{"formula": "YNiAs2", "sg": "P4/nmm, no. 129", "xc": "DFT (r2SCAN)", "real part of the dielectric constant at a wavelength of 633 nm": -5.2, "imaginary relative permittivity (2nk) at 633 nm": 12}
{"formula": "TaMnFeAl", "sg": "F-43m, no. 216", "xc": "DFT (r2SCAN)", "real part of the dielectric constant at a wavelength of 633 nm": 4.5, "imaginary relative permittivity (2nk) at 633 nm": 21}
{"formula": "La4P2SeCl", "sg": "P2/m, no. 10", "xc": "r2SCAN+rVV10", "real part of the dielectric constant at a wavelength of 633 nm": 0.83, "imaginary relative permittivity (2nk) at 633 nm": 1.5}
{"formula": "Ag4OF2", "sg": "I4/mmm, no. 139", "xc": "DFT (r2SCAN)", "real part of the dielectric constant at a wavelength of 633 nm": 7.0, "imaginary relative permittivity (2nk) at 633 nm": 1.9}
{"formula": "Zr5ZnAs3", "sg": "P63/mcm, no. 193", "xc": "DFT (r2SCAN)", "real part of the dielectric constant at a wavelength of 633 nm": -1.3, "imaginary relative permittivity (2nk) at 633 nm": 23}
{"formula": "HfZrMnFe", "sg": "F-43m, no. 216", "xc": "DFT (r2SCAN)", "real part of the dielectric constant at a wavelength of 633 nm": 0.88, "imaginary relative permittivity (2nk) at 633 nm": 10}
{"formula": "Ag2Au8Ge", "sg": "P4/mmm", "xc": "DFT (r2SCAN)", "real part of the dielectric constant at a wavelength of 633 nm": -15, "imaginary relative permittivity (2nk) at 633 nm": 5.9}
{"formula": "LaRuPO", "sg": "P4/nmm, no. 129", "xc": "DFT (r2SCAN)", "real part of the dielectric constant at a wavelength of 633 nm": 7.7, "imaginary relative permittivity (2nk) at 633 nm": 19}
{"formula": "Zr3Ni2AuZn3", "sg": "P-62m", "xc": "DFT (r2SCAN)", "real part of the dielectric constant at a wavelength of 633 nm": 3.0, "imaginary relative permittivity (2nk) at 633 nm": 35}
{"formula": "CuAuO2", "sg": "P63/mmc, no. 194", "xc": "DFT (r2SCAN)", "real part of the dielectric constant at a wavelength of 633 nm": 2.2, "imaginary relative permittivity (2nk) at 633 nm": 7.7}
{"formula": "Mg3Pt2Sn", "sg": "Pmc21", "xc": "DFT (r2SCAN)", "real part of the dielectric constant at a wavelength of 633 nm": -17, "imaginary relative permittivity (2nk) at 633 nm": 16}
{"formula": "CrGa4", "sg": "Im-3m, no. 229", "xc": "DFT (r2SCAN)", "real part of the dielectric constant at a wavelength of 633 nm": 21, "imaginary relative permittivity (2nk) at 633 nm": 15}
{"formula": "CoPTe", "sg": "Pmn21, no. 31", "xc": "DFT (r2SCAN)", "real part of the dielectric constant at a wavelength of 633 nm": 22, "imaginary relative permittivity (2nk) at 633 nm": 22}
{"formula": "ZrVZn4", "sg": "F-43m, no. 216", "xc": "DFT (r2SCAN)", "real part of the dielectric constant at a wavelength of 633 nm": 1.8, "imaginary relative permittivity (2nk) at 633 nm": 32}
{"formula": "SrAu3Ga4", "sg": "P4/mmm", "xc": "DFT (r2SCAN)", "real part of the dielectric constant at a wavelength of 633 nm": -15, "imaginary relative permittivity (2nk) at 633 nm": 23}
{"formula": "Zr4InGaN2", "sg": "P-6m2, no. 187", "xc": "DFT (r2SCAN)", "real part of the dielectric constant at a wavelength of 633 nm": 5.2, "imaginary relative permittivity (2nk) at 633 nm": 23}
{"formula": "SrYAu", "sg": "P4/nmm, no. 129", "xc": "DFT (r2SCAN)", "real part of the dielectric constant at a wavelength of 633 nm": -4.2, "imaginary relative permittivity (2nk) at 633 nm": 15}
{"formula": "VCoRuRh", "sg": "Pmmm, no. 47", "xc": "DFT (r2SCAN)", "real part of the dielectric constant at a wavelength of 633 nm": -11, "imaginary relative permittivity (2nk) at 633 nm": 52}
{"formula": "YRhZn", "sg": "Pnma, no. 62", "xc": "DFT (r2SCAN)", "real part of the dielectric constant at a wavelength of 633 nm": -2.1, "imaginary relative permittivity (2nk) at 633 nm": 24}
{"formula": "VRhIr", "sg": "Cmcm, no. 63", "xc": "DFT (r2SCAN)", "real part of the dielectric constant at a wavelength of 633 nm": -1.1, "imaginary relative permittivity (2nk) at 633 nm": 55}
{"formula": "YPd2Ga", "sg": "R-3m, no. 166", "xc": "DFT (r2SCAN)", "real part of the dielectric constant at a wavelength of 633 nm": -3.0, "imaginary relative permittivity (2nk) at 633 nm": 9.3}
{"formula": "Ca3Pd2Au2Ge4", "sg": "Immm", "xc": "DFT (r2SCAN)", "real part of the dielectric constant at a wavelength of 633 nm": -4.5, "imaginary relative permittivity (2nk) at 633 nm": 9.4}
{"formula": "MgHf4Te8", "sg": "R-3m, no. 166", "xc": "r2SCAN+rVV10", "real part of the dielectric constant at a wavelength of 633 nm": 0.67, "imaginary relative permittivity (2nk) at 633 nm": 8.5}
{"formula": "MnCrS4", "sg": "P2/m, no. 10", "xc": "r2SCAN+rVV10", "real part of the dielectric constant at a wavelength of 633 nm": 6.8, "imaginary relative permittivity (2nk) at 633 nm": 9.0}